First-principles data

| crystal | symmetry | case | theory | work function φ [eV] |
|---|---|---|---|---|
| HfZnSi | Pnma | (013)-oriented surface | DFT-r2SCAN | 4.20 |
| Zr$_{2}$TiVN$_{4}$ | R$\bar{3}$m | (01$\bar{1}$8)-oriented surface | DFT-r2SCAN | 2.34 |
| SmPd2Pb | P63/mmc | (10-10) surface | DFT-r2SCAN | 3.87 |
| Ag$_{2}$GaAl$_{2}$C | P$\bar{3}$m1 | (01$\bar{1}$5)-oriented surface | DFT-r2SCAN | 4.00 |